First-principles data

compound & case & theory & remark & result \\
\hline
a-HfO$_2$/ML-MoS$_2$ & Cl on S's site with added H (charge +2; 0.6 Å into the monolayer MoS2 from the interface; nearest its centre are Cl at 1.5 Å, H at 1.5 Å and O at 1.9 Å) in a stack & PBEsol on HSE06+D3(BJ) geometries & atoms' shifts narrowly missed their lab check; one small model of the interface & initial-state O 1s BE with the defect minus that without it, for one atom 1.9 Å from the defect center 1.73 eV; initial-state S 2p BE with the defect minus that without it, for one atom 2.2 Å from the defect center 0.64 eV; initial-state Mo 3d BE with the defect minus that without it, for one atom 2.7 Å from the defect center 0.69 eV; initial-state S 2p BE with the defect minus that without it, for one atom 2.8 Å from the defect center 0.46 eV; initial-state S 2p BE with the defect minus that without it, for one atom 3.1 Å from the defect center 0.45 eV; initial-state Hf 4f BE with the defect minus that without it, for one atom 3.2 Å from the defect center 0.55 eV \\
amorphous Al$_2$O$_3$/amorphous InGaZnO$_4$ heterostructure & O vacancy with added S (charge +6; 0.9 Å into the amorphous InGaZnO4 from the interface; nearest its centre are S at 0.0 Å, O at 1.5 Å and O at 1.5 Å) in a stack & PBEsol on HSE06 geometries & atoms' shifts narrowly missed their lab check; one small model of the interface; includes a wider rearrangement of the stack; an unsure alignment; atoms move off their sites & initial-state O 1s core-level shift (CLS) in binding energy due to the defect for a single atom at 1.5 Å from its centre (3rd highest in value of 3 inequivalent sites there) 1.82 eV; defect-induced initial-state O 1s binding-energy shift for one atom 1.5 Å from the defect center (2nd highest value among 3 site types at that distance) 2.19 eV; initial-state O 1s core-electron binding energy shift (ΔCEBE) induced by the defect on one atom lying 1.5 Å from its centre, the highest in value of 3 classes at that radius 3.09 eV; initial-state In 3d BE with the defect minus that without it, for one atom 2.6 Å from the defect center 1.16 eV; initial-state Zn 2p BE with the defect minus that without it, for one atom 2.9 Å from the defect center 1.18 eV; initial-state Al 2p BE with the defect minus that without it, for one atom 3.0 Å from the defect center 1.22 eV \\
4H-SiC(11-20) with an overlayer of SiO$_2$ & N on C's site with added H (charge +2; 0.5 Å into the 4H-SiC from the interface; nearest its centre are Si at 1.0 Å, O at 1.1 Å and H at 1.8 Å) in a stack & PBEsol on HSE06 geometries & atoms' shifts narrowly missed their lab check; one small model of the interface & initial-state O 1s BE with the defect minus that without it, for one atom 2.9 Å from the defect center 1.33 eV; initial-state Si 2p BE with the defect minus that without it, for one atom 3.1 Å from the defect center 0.94 eV; initial-state Si 2p BE with the defect minus that without it, for one atom 3.2 Å from the defect center 1.08 eV; initial-state Si 2p BE with the defect minus that without it, for one atom 3.5 Å from the defect center 1.53 eV; initial-state C 1s BE with the defect minus that without it, for one atom 3.6 Å from the defect center 0.94 eV; initial-state O 1s BE with the defect minus that without it, for one atom 3.6 Å from the defect center 1.00 eV \\
amorphous Al$_2$O$_3$ capacitor with W(110) electrodes and 6.2 excess O atoms per nm² & O vacancy (3.8 Å into the amorphous Al2O3 from the electrode's outer plane; nearest its centre are O at 1.5 Å, Al at 1.9 Å and Al at 2.2 Å) in a stack & PBEsol on r²SCAN geometries & atoms' shifts narrowly missed their lab check; one small model of the interface; the stack has a lower, rebuilt form; includes a wider rearrangement of the stack; a lower structure may be missing & defect-induced O 1s XPS binding energy shift in the initial-state approximation for the one atom of the higher-valued of 2 types located 2.6 Å from the center of the defect 1.14 eV; initial-state O 1s BE with the defect minus that without it, for one atom 2.7 Å from the defect center 0.80 eV; defect-induced O 1s XPS binding energy shift in the initial-state approximation for the one atom of the lower-valued of 2 types located 3.1 Å from the center of the defect -0.16 eV; defect-induced O 1s XPS binding energy shift in the initial-state approximation for the one atom of the higher-valued of 2 types located 3.1 Å from the center of the defect 0.52 eV; initial-state Al 2p BE with the defect minus that without it, for one atom 3.2 Å from the defect center 0.35 eV; defect-induced O 1s XPS binding energy shift in the initial-state approximation for the one atom of the lower-valued of 2 types located 3.2 Å from the center of the defect 0.21 eV \\
m-HfO$_2$(001) on a-SiO$_2$ & O vacancy with added 2 H (charge +4; 0.1 Å into the amorphous SiO2 from the interface; nearest its centre are O at 1.6 Å, H at 1.9 Å and O at 2.1 Å) in a stack & PBEsol on HSE06 geometries & atoms' shifts narrowly missed their lab check; one small model of the interface; the passivant doesn't stay bonded at the defect & defect-induced O 1s XPS binding energy shift in the initial-state approximation for the one atom of the lower-valued of 2 types located 3.5 Å from the center of the defect 0.56 eV; defect-induced O 1s XPS binding energy shift in the initial-state approximation for the one atom of the higher-valued of 2 types located 3.5 Å from the center of the defect 2.34 eV; initial-state O 1s BE with the defect minus that without it, for one atom 3.6 Å from the defect center 0.90 eV; initial-state O 1s BE with the defect minus that without it, for one atom 3.9 Å from the defect center 0.99 eV; defect-induced O 1s XPS binding energy shift in the initial-state approximation for the one atom of the lower-valued of 2 types located 4.0 Å from the center of the defect 1.00 eV; defect-induced O 1s XPS binding energy shift in the initial-state approximation for the one atom of the higher-valued of 2 types located 4.0 Å from the center of the defect 1.29 eV \\